Ba3SrRh2O9 (P-3m1), at 1.5 GPa
functional: hybrid DFT (HSE06)
largest on-site spin moment: 1.192 μ_B